formula; symmetry; system; functional; remark; result
Lu8O8H5F3; R3m, #160; -; SevenNet-l3i5 (machine-learned potential); -; volume per atom 12.1 Å3/atom
Fe3Ir; -; slab cut parallel to the (100) plane, about 8 Å thick ({0001} on the underlying hexagonal axes), with Co for the outermost Fe; HISS; doubtful; magnetization M 2.19 μB/atom
YPd6Sb4; P-6m2, #187; -; r²SCAN; -; electronic DOS in a window of about ±0.4 eV centered on the Fermi energy 0.422 states/eV per atom
16H polytype of CdI2; P6_3mc, #186; ultrathin sheet, 3 layers; HSE06+D3; -; ionization energy 6.99 eV
CoCuO3; R-3; (11-20) surface, 7.2 Å film; r²SCAN; doubtful: the cell isn't fully relaxed; "electronic DOS in a window of about ±0.2 eV centered on the Fermi energy 0.414 states/eV per atom; spin polarization near EF -18.42 %; maximum local spin moment 1.809 μB"
Sr2ScO3Cl; P4/nmm, #129; -; GGA-PBEsol; -; Debye characteristic temperature from elastic data 421.9 K
Ta2CrRu; Fm-3m, #225; Cu_Ru defect, 1 in 8; GGA-PBEsol; -; electronic DOS in a window of about ±0.4 eV centered on the Fermi energy 0.450 states/eV per atom
Sr3CaZr4O12; Pm, #6; -; r²SCAN; -; "calculated density 5.212 g/cm3; average nearest-neighbor distance ⟨dNN⟩ 2.175 Å; lattice parameter a 5.750 Å; b 8.173 Å; cell parameter along the c axis 5.829 Å; lattice parameter β (conventional cell) 90.14 deg"
Mg2Ge; P4/nmm; Al substituting for Mg (12-fold site), 1 in 16; SOGGA11; -; substitutional energy 0.28 eV
FeCo4(110) surface; I4/m, #87; 8.8 Å film; GGA-PBEsol; -; "average nearest-neighbor distance ⟨dNN⟩ 2.378 Å; separation of the film's two opposite outermost atomic planes 7.523 Å; minimum distance between any two atoms 2.325 Å"
Sc3RuGa2Al3; P-62m, #189; -; HSEsol; -; electronic DOS in a window of about ±0.2 eV centered on the Fermi energy 0.399 states/eV per atom
chalcopyrite CuGaSe2; I-42d; (110) surface, 7.9 Å film; PBEsol+D3; -; ionization energy 5.13 eV
BaIr2Sn2; Cmme, #67; Rh_Ir defect (4-fold site), 1 in 12; HSE; -; substitutional energy -0.64 eV
Cs2Y2S3Te(11-20) surface; P3m1, #156; 4.1 Å film; GGA-PBEsol; -; ionization energy 4.76 eV
TiW3(010) surface; Immm, #71; 8.9 Å film; HSE; -; work function Φ 4.86 eV
IrCo2Ni2Al5; P4mm; (110) surface, 6.1 Å film; r2SCAN+rVV10; -; work function Φ 4.96 eV